Calculated properties

Task: estimate the vdW-DF-cx result for In₃GaAs₄ [P4̄3m, no. 215] (ε_[111] = -0.8%, uniaxial).
Answer: atomic volume 28 Å³ per atom